First-principles data

When the (010) surface of K2Se5 (C2/m) (12.4 Å film) is calculated with HSE06 hybrid DFT, the surface energy per unit area is 0.23 J/m².